DFT results

## ScTiCo2 (space group P4/mmm)
PBEsol+DMFT results
largest lasting magnetic moment of any d shell in the paramagnetic regime: 0.304 μB
largest instantaneous d-electron local moment: 1.613 μB

## Co₄Ni₃Cu₃ (space group P3m1, trigonal), aluminum dopant on a cobalt site (site 3 of 4), 25% Al doping
PBEsol+DMFT results
largest lasting magnetic moment of any d shell in the paramagnetic regime: 1.042 μB
largest instantaneous d-electron local moment: 1.687 μB